TaN (P-62m), Ga substituting for Ta (6-fold site), 1 in 18 by PBEsol → density of states within about 0.4 eV of the Fermi energy 0.136 states/eV per atom
MgB7 (magnesium heptaboride) (C2/m), O-on-B substitution (O_B) (site 1 of 5), substituted fraction x = 1/56 by r2SCAN+D3(BJ)-ATM → substitution energy 1.47 eV
wadsleyite (Mg2SiO4) (Imma), Cr substituting for Si, 1 in 4 by r²SCAN → substitution energy 3.44 eV
TiPd2 (I4/mmm), (001) surface plane, thickness t = 4.3 Å by LDA → density of states within about 0.2 eV of the Fermi energy 1.036 states/eV per atom
K2CuO2, (110) film, about 11 Å thick (on the ordered crystal's own axes), with Hg for the outermost Cu by SCAN+rVV10 → net magnetic moment μ 0.10 μ_B/atom
Cs2VF4 (I4/mmm) by HSE06 (remark: not the ground state) → lattice parameter along the a axis 4.289 angstrom, unit-cell edge length c 14.90 angstrom, density ρ 4.758 g/cm³, mean nearest-neighbour distance 2.372 angstrom, minimum atomic pair distance r_min 2.082 angstrom
rock-salt yttrium antimonide, (001) surface plane, thickness t = 15.3 Å by r²SCAN → density of states within about 0.2 eV of the Fermi energy 0.077 states/eV per atom
τ4-FeAl3Si2 (Pbcn), Zn-on-Si substitution (Zn_Si), substituted fraction x = 1/8 by HSE06 (remark: doubtful: the average over energy may be far from the value at the Fermi level itself, and can even change the other way) → density of states within about 0.4 eV of the Fermi energy 0.180 states/eV per atom